First-principles data

## ordered Ga0.5Al0.5P (#156)
MACE-MPA-0 (machine-learned potential) results
atomic volume: 20.9 Å^3/atom